DFT results

Formula	Space group	Theory	Density of states within about 0.2 eV of the Fermi energy [states/eV per atom]	Average band velocity magnitude at E<sub>F</sub> [10⁵ m/s]
Zr-Pd-Cu compound Zr<sub>2</sub>PdCu	P4/mmm	BEEF-vdW	1.163	3.124